{"formula": "monoclinic CsAgPtTe₂", "sg": "No. 10", "xc": "r²SCAN", "shear modulus μ [GPa]": 12, "modulus of elasticity [GPa]": 31}